RhAsS (Pca21); r2SCAN meta-GGA; ε_inf: 16.35; frequency of the softest optical mode at the Brillouin-zone center: 146 cm^-1; highest zone-centre phonon wavenumber with the longitudinal-optical (LO) correction: 386 cm^-1; polar coupling factor 1/ε(∞) − 1/ε(0): 0.0102
Ca3GeO (P-62c); r2SCAN meta-GGA; density: 3.29 g/cm^3; energy above the convex hull of competing phases: 22 meV per atom; crystal binding energy relative to isolated atoms: 4.31 eV/atom
SrPd3B2 (P6/mmm); r2SCAN meta-GGA; magnetic moment per atom: 0.00 μ_B/atom
cesium scandium bismuth telluride CsSc3Bi2Te2 (R-3m); r²SCAN+rVV10; mean atomic volume: 30.9 Å³ per atom
Hf2BCl2 (P-3m1); r²SCAN+rVV10; plasma frequency anisotropy (ωp,max − ωp,min): 4.34 eV
copper nickel sulfide CuNiS4 (P21/c); r2SCAN meta-GGA; E_f: -0.30 eV/atom
potassium strontium arsenide KSrAs (Pnma); r²SCAN+rVV10 with independent particles and r²SCAN+rVV10's gap, at long wavelengths; static birefringence Δn (IPA): 0.055; static refractive index in the independent-particle approximation: 2.50
PtZn3P2 (P-4m2); r2SCAN meta-GGA; density: 7.87 g/cm^3; crystal binding energy relative to isolated atoms: 2.93 eV/atom; D(EF): 0.105 per eV per atom
lanthanum lutetium telluride LaLuTe4 (P4mm); r²SCAN+rVV10; magnetic moment per atom: 0.00 μ_B/atom
Sn4Se3Cl2 (P-3m1); HSE06 hybrid DFT; theoretical Eg: 0.53 eV
NaGaGeO4 (I-4); r2SCAN meta-GGA; density: 3.82 g/cm^3; energy above the convex hull of competing phases: 13 meV per atom; crystal binding energy relative to isolated atoms: 4.71 eV/atom
Sc2InC (P63/mmc); r²SCAN, for the best-conducting or the mean polarisation (remark: above a zero of ε1 at 2.76 eV that is too damped to count); energy ħω_pl of the lowest plasma resonance (highest-conductivity or mean polarisation): 12.48 eV
Pb3SnS3I2 (P3m1); r²SCAN+rVV10; mean atomic volume: 30.4 Å³ per atom
LuBi3O4Cl4 (Amm2); at 0 K, r²SCAN+D4; largest product of refractive index cubed and clamped Pockels coefficient: 43.2 pm/V; largest linear electro-optic coefficient at constant strain: 4.18 pm/V; n³r^S/ε in the optimum orientation (ε ∥ applied field): 2.49 pm/V
Na5Ir2(HF2)F10 (C2), spin polarization neglected; r2SCAN meta-GGA; mean atomic volume: 12.9 Å³ per atom
Tl3(BH4)Cl2 (P3m1); DD-r²SCANH with spin-orbit coupling; theoretical Eg: 4.13 eV
Cs3GeI3Br2 (Amm2); r2SCAN meta-GGA; density: 3.90 g/cm^3; energy above the convex hull of competing phases: 2 meV per atom; crystal binding energy relative to isolated atoms: 2.80 eV/atom
zirconium niobium nitride Zr3NbN4 (Pm-3m); r2SCAN meta-GGA; E_f: -1.71 eV/atom
Li5NiCuSi2 (P3m1); r2SCAN meta-GGA; E_f: -0.24 eV/atom
zirconium telluride Zr3Te2 (I4/mmm); r²SCAN+D4; magnetic moment per atom: 0.00 μ_B/atom
SiH (Pnma); r²SCAN+D4; density: 1.68 g/cm^3; energy above the convex hull of competing phases: 47 meV per atom
InGeTe3 (R-3); r²SCAN+rVV10; magnetic moment per atom: 0.00 μ_B/atom
Li3Be2(N3)N2 (Pc); r2SCAN meta-GGA; theoretical Eg: 2.95 eV
LiPt2Zn (P-6m2); r2SCAN meta-GGA; magnetic moment per atom: 0.00 μ_B/atom